First-principles data

We ran SevenNet-l3i5 (machine-learned potential) on Pt4GeSi3 (Pmn21, No. 31) (biaxial ε∥ = +2.4%, (010) plane) and found that its energy relative to the unstrained cell is 6.289 meV/atom and its mean in-plane stress, positive in tension is 2.585 GPa. We ran MACE-MPA-0 (machine-learned potential) on RuNbO4 (Cmmm, No. 65) ([100], [001] shear strain component = +6.75%) and found that its energy relative to the unstrained cell is 11.98 meV/atom and its shear stress is 4.859 GPa. When LuRe6Sn6 (P6/mmm) (+1.2% biaxial strain in the (0001) plane) is calculated with PET-OMAD-S (machine-learned potential), the energy relative to the unstrained cell is 6.126 meV/atom and the mean in-plane stress, positive in tension is 4.324 GPa. When HfZr3O8 (I-42m, No. 121) (biaxial ε∥ = -1.5%, (110) plane) is calculated with PBEsol, the energy relative to the unstrained cell is 4.819 meV/atom and the mean in-plane stress, positive in tension is -4.788 GPa. When In3GaTe2Se2 (P3m1, No. 156) (+1% biaxial strain parallel to (0001), zero out-of-plane strain) is calculated with PBE+D3(BJ), the energy relative to the unstrained cell is 1.369 meV/atom and the mean in-plane stress, positive in tension is 0.737 GPa. We ran PET-OMAD-S (machine-learned potential) on AlIn3O6 (R3, No. 146) (biaxial ε∥ = -1%, (10-10) plane) and found that its energy relative to the unstrained cell is 1.987 meV/atom and its mean in-plane stress, positive in tension is -2.770 GPa. We ran PET-OMat-S (machine-learned potential) on Pt2AuAg (C2/m, No. 12) ([100], [010] shear strain component = +2.25%) and found that its energy relative to the unstrained cell is 0.577 meV/atom and its shear stress is 0.513 GPa. When Au2ZnSnTe4 (I-42m, No. 121) ([110], [001] shear strain component = +2.25%) is calculated with PBEsol+D3 (remark: doubtful: it includes the strain energy of another functional's geometry), the energy relative to the unstrained cell is 0.851 meV/atom.